Computed values

Calculations on Al2Ir3Mn (space group P4/mmm, No. 123) with r²SCAN yield an absorptive part of the interband relative permittivity at 3 eV of 14 and an absorptive part of the interband relative permittivity at 5 eV of 9.4.

With r²SCAN, we obtain for Al2NiTm (space group Cmcm, No. 63) an absorptive part of the interband relative permittivity at 3 eV of 12 and an absorptive part of the interband relative permittivity at 5 eV of 8.9.

Calculations on SnTeSe4 (space group P2/m, No. 10) with r2SCAN+rVV10 yield an absorptive part of the interband relative permittivity at 0.5 eV of 0.00, an absorptive part of the interband relative permittivity at 0.75 eV of 0.32, an absorptive part of the interband relative permittivity at 1 eV of 1.9, an absorptive part of the interband relative permittivity at 1.25 eV of 4.7, an absorptive part of the interband relative permittivity at 1.5 eV of 15 and an absorptive part of the interband relative permittivity at 2 eV of 11.

With r²SCAN, we obtain for InPd4Ba2As3 (space group P-4m2, No. 115) an absorptive part of the interband relative permittivity at 3 eV of 6.9 and an absorptive part of the interband relative permittivity at 5 eV of 6.5.

With r²SCAN, we obtain for AlAu2Sc2 (space group P4/mbm, No. 127) an absorptive part of the interband relative permittivity at 0.5 eV of 51, an absorptive part of the interband relative permittivity at 0.75 eV of 50, an absorptive part of the interband relative permittivity at 1 eV of 40, an absorptive part of the interband relative permittivity at 1.25 eV of 29, an absorptive part of the interband relative permittivity at 1.5 eV of 25 and an absorptive part of the interband relative permittivity at 2 eV of 16.

Calculations on NiMgGe (space group I4/mmm, No. 139) with r²SCAN yield an absorptive part of the interband relative permittivity at 0.5 eV of 59, an absorptive part of the interband relative permittivity at 0.75 eV of 26, an absorptive part of the interband relative permittivity at 1 eV of 20, an absorptive part of the interband relative permittivity at 1.25 eV of 17, an absorptive part of the interband relative permittivity at 1.5 eV of 19 and an absorptive part of the interband relative permittivity at 2 eV of 13.

Calculations on SnZrHfC (space group P63mc, No. 186) with r²SCAN yield an absorptive part of the interband relative permittivity at 3 eV of 15 and an absorptive part of the interband relative permittivity at 5 eV of 12.

Calculations on NiIr3Sb8 (space group P2/m) with r²SCAN yield an absorptive part of the interband relative permittivity at 0.5 eV of 19, an absorptive part of the interband relative permittivity at 0.75 eV of 17, an absorptive part of the interband relative permittivity at 1 eV of 18, an absorptive part of the interband relative permittivity at 1.25 eV of 16, an absorptive part of the interband relative permittivity at 1.5 eV of 15 and an absorptive part of the interband relative permittivity at 2 eV of 16.

With r²SCAN, we obtain for SnPdRhLa (space group P-6m2, No. 187) an absorptive part of the interband relative permittivity at 0.5 eV of 82, an absorptive part of the interband relative permittivity at 0.75 eV of 24, an absorptive part of the interband relative permittivity at 1 eV of 15, an absorptive part of the interband relative permittivity at 1.25 eV of 12, an absorptive part of the interband relative permittivity at 1.5 eV of 11 and an absorptive part of the interband relative permittivity at 2 eV of 14.

Calculations on Mo2V (space group I4/mmm, No. 139) with r²SCAN yield an absorptive part of the interband relative permittivity at 0.5 eV of 60, an absorptive part of the interband relative permittivity at 0.75 eV of 38, an absorptive part of the interband relative permittivity at 1 eV of 42, an absorptive part of the interband relative permittivity at 1.25 eV of 39, an absorptive part of the interband relative permittivity at 1.5 eV of 32 and an absorptive part of the interband relative permittivity at 2 eV of 27.

Calculations on Cu2TlTe2 (space group I4/mmm, No. 139) with r²SCAN yield an absorptive part of the interband relative permittivity at 0.5 eV of 22, an absorptive part of the interband relative permittivity at 0.75 eV of 21, an absorptive part of the interband relative permittivity at 1 eV of 7.7, an absorptive part of the interband relative permittivity at 1.25 eV of 3.4, an absorptive part of the interband relative permittivity at 1.5 eV of 1.4 and an absorptive part of the interband relative permittivity at 2 eV of 2.9.

With r2SCAN+rVV10, we obtain for La4Sr2As3O2 (space group I4/mmm, No. 139) an absorptive part of the interband relative permittivity at 0.5 eV of 16, an absorptive part of the interband relative permittivity at 0.75 eV of 13, an absorptive part of the interband relative permittivity at 1 eV of 11, an absorptive part of the interband relative permittivity at 1.25 eV of 5.8, an absorptive part of the interband relative permittivity at 1.5 eV of 5.3 and an absorptive part of the interband relative permittivity at 2 eV of 4.7.